Computed values

[optB88-vdW//r2SCAN+rVV10] amorphous SiO2 with 4.1×10¹⁴ OH/cm², bis(tert-butylimido)bis(dimethylamido)molybdenum adsorbed on a full inhibitor layer of butylphosphonic acid (bound by BuPO3H2 + OH* → PC4H10O3* + H2O; 3.4 per nm²), A = 1.45 nm² per cell (remark: not checked against measurements; one patch of a glass that a learned potential made; the slab has a lower form): energy change on adsorption of the intact molecule (negative if bound) = -1.36 eV